crystal & space group & theory & remark & ratio of bulk to shear moduli (K/G) & speed of longitudinal sound waves [km s⁻¹] & transverse acoustic velocity [km s⁻¹] & mean sound velocity vm [km s⁻¹] & T_Debye [K] & κL,min [W m-1 K-1] \\
\hline
Fe2 Nb1 Sb2 V1 & Pm & r²SCAN & - & 1.72 & 5.16 & 2.95 & 3.28 & 381 & 0.94 \\
Ba1 Mg5 & P6/mmm & r²SCAN & metallic, and in good metals electrons carry most of the heat & 1.46 & 4.77 & 2.85 & 3.16 & 305 & 0.61 \\